Simulation summary

Formula  Symmetry  Case  Functional  Remark  Result
BaMg4Ga2Pb  P4/mmm, #123  -  WC  -  N(E) within ~0.2 eV of EF 0.355 states/eV per atom
RbKPdBr4  Pmmm, #47  at 6 GPa  LDA  -  lowest ω_opt(Γ) (< 0 if imaginary) 73.57 cm^-1
SnTiO3  P2_1/m, #11  -  r2SCAN  -  formation energy -2.50 eV atom⁻¹
Ga2AlN2Sb  Cm, #8  -  r2SCAN  -  density ρ 5.783 g/cm³; mean nearest-neighbor separation 2.078 Å; average distance from Sb to its 4 nearest neighbors 2.683 Å
Ti3Pt4  I4/mmm, #139  +0.8% uniaxial strain along [100]  PBEsol  without LO-TO splitting  top zone-centre optical mode 269 cm^-1
Mg2CdZn2Se5  I-4m2  -  r²SCAN+D3(BJ)  -  conduction-band effective mass 0.16 m₀
Cd2Mg5O7  R3m, #160  -  MACE-MPA-0 (machine-learned potential)  -  formation energy -2.25 eV atom⁻¹
BaCaGeBi  Pmmm, #47  -  PBEsol  without LO-TO splitting  top zone-centre optical mode 160 cm^-1
titanium(II) telluride  P-6m2, #187  -  vdW-DF2  -  formation energy -0.40 eV atom⁻¹
CdSnF6  P312, #149  on the lattice of MgSnF6  DD-RSH-CAM  -  computed direct band gap 10.47 eV
SrCuIrGe2  I-4m2, #119  -  WC  -  N(E) within ~0.2 eV of EF 0.519 states/eV per atom
ordered FrZn0.5Cd0.5I3  P-3m1, #164  on the lattice of Fr2MgZnI6  r2SCAN  -  lowest ω_opt(Γ) (< 0 if imaginary) 24.63 cm^-1; relative permittivity εr (electronic contribution, averaged over directions) 3.885; n_avg (long-wavelength limit, mean over directions) 1.971; double refraction (ne − no) 0.064
Lu2In  P63/mmc  -  r²SCAN+SOC  -  atomic volume 25.8 Å³ per atom
NbNi6Cd  P4/mmm, #123  -  LDA  -  N(E) within ~0.2 eV of EF 0.807 states/eV per atom
KTaAs2  I-42d  -  PET-OMat-S (machine-learned potential)  without LO-TO splitting  top zone-centre optical mode 286 cm^-1
La2GaSi2  P4/mbm, #127  -  PBEsol  doubtful: the k-mesh, or the interpolation on it, may be too coarse  N(E) within ~0.2 eV of EF 0.494 states/eV per atom